Calculated properties

bare monoclinic HfO2(001), surface O atom (bonded to 2 Hf; 0.1 Å below the adsorbate-free surface's top heavy atom) beside intact adsorbed RuCp2, coverage 0.95 per nm² by r2SCAN+rVV10 (remark: the surface is metastable, as it has a lower form; a bond of the surface opens) -> shortest O-Hf bond distance 1.94 angstrom, longest O-Hf bond distance 2.01 angstrom